Calculated properties

| compound | symmetry | system | method | remark | energy of substitution [eV] |
|---|---|---|---|---|---|
| HfSSe₃Zr | P-3m1 | Bi_{Hf}, site fraction 1/8 | r²SCAN+D3(BJ) | - | 4.9 |
| wolframite-type MoNiO₄ | - | Fe_{Ni}, site fraction 1/4 | r2SCAN | not the ground state | -0.5 |
| BiCu₄Ni₆Sn₃ | Cm | Ga_{Sn} (8-fold site), site fraction 1/9 | PET-OMAD-S (machine-learned potential) | - | -0.4 |
| Co₁₂Hf₂Si₇ | P-6 | Ir_{Co} (4-fold site), site fraction 1/24 | SevenNet-l3i5 (machine-learned potential) | - | -0.1 |
| scheelite-type GeHfO₄ | - | Ti_{Hf}, site fraction 1/4 | r²SCAN+D3(BJ)-ATM | doubtful: it includes the strain energy of another functional's geometry | 2.5 |
| SrCuCrAs2 | I-4m2 | Ca substituting for Sr, 1 in 5 | r²SCAN+rVV10 | doubtful: it includes the strain energy of another functional's geometry | 0.4 |
| Au₂Ge₃Sr₂ | P2₁/m | Zn_{Ge} (9-fold site), site fraction 1/12 | r2SCAN | - | 0.0 |
| AuCoIn₃ | P3m1 | Pb_{In} (9-fold site), site fraction 1/18 | HSE06 | - | 0.8 |